SevenNet-0 (machine-learned potential) gives TaTi [Cmmm] ((001) plane strained biaxially by +3%, remaining dimensions unchanged) a frequency of the lowest Γ-point optical mode (negative values denote imaginary frequencies) of 54.55 cm^-1.

PBE+D3(BJ) predicts that portlandite CaH₂O₂ ((0001) plane strained biaxially by +4.5%, remaining dimensions unchanged) has a frequency of the lowest Γ-point optical mode (negative values denote imaginary frequencies) of 222.8 cm^-1, a mean clamped-ion dielectric constant of 2.658, a long-wavelength refractive index n_∞ averaged over polarisation directions of 1.630 and an extraordinary minus ordinary refractive index of -0.088. When unstrained CaH2O2 (P-3m1) is measured, the refractive index is 1.574 (at 589 nm). When unstrained CaH2O2 (portlandite, P-3m1) is measured, the size of the birefringence is 0.029 (optically negative).

GFN1-xTB (tight binding) predicts that wurtzite InN [P63mc] (+1.5% biaxial strain in the (0001) plane) has a frequency of the lowest Γ-point optical mode (negative values denote imaginary frequencies) of 67.51 cm^-1.

MACE-MPA-0 (machine-learned potential) gives Au₂InLi₄Sn [R3m] a frequency of the lowest Γ-point optical mode (negative values denote imaginary frequencies) of 39.59 cm^-1.

r²SCAN gives MnNi₂ [P3̄m1] a frequency of the lowest Γ-point optical mode (negative values denote imaginary frequencies) of 121.4 cm^-1.

EAM (force field) predicts that L12 Ag₃Mg [Pm3̄m] (+0.5% (001) biaxial strain) has a frequency of the lowest Γ-point optical mode (negative values denote imaginary frequencies) of 100.8 cm^-1.

DFT-LDA gives a 2D sheet of GeSSe a frequency of the lowest Γ-point optical mode (negative values denote imaginary frequencies) of 126.0 cm^-1.

GGA-PBEsol gives Cu2O [Pn-3m] a frequency of the lowest Γ-point optical mode (negative values denote imaginary frequencies) of 64.61 cm^-1.